Zr₁₁VO₂₄ (Pmm2, #25) (+2% biaxial strain in the (001) plane) was studied in GGA-PBE, where its volume per atom equals 11.8 Å3/atom.

NbWS₃Se (P3m1, #156) (-1% biaxial strain in the (0001) plane) was studied in PBE+D3(BJ), where its volume per atom equals 18.3 Å3/atom.

Within PBE+U, Li3Mn5Tl4O12 (C2/m) is found to have a volume per atom of 12.3 Å3/atom.

Ruddlesden-Popper Ba₂ZrS₄ (-0.5% biaxial strain in the (001) plane) was studied in PET-OMAD-S (machine-learned potential), where its volume per atom equals 26.9 Å3/atom.